| Formula | Symmetry | Case | Method | Remark | Highest local vibrational mode (LVM) frequency with only this atom allowed to move [cm⁻¹] | Single-atom vibrational frequency along the axis of intermediate stiffness with all other atoms frozen [cm⁻¹] | Einstein-oscillator wavenumber ν̃_E for one atom vibrating along its axis of smallest force constant in an otherwise rigid lattice [cm⁻¹] |
|---|---|---|---|---|---|---|---|
| zinc-blende AlAs | #216 | O-for-As substitution paired with an Al vacancy (O_As–V_Al), charge 0, C3v symmetry, atom: the defect's O, with 3 Al as neighbours | r2SCAN | the ground state's spin is unsure | 429 | 429 | 317 |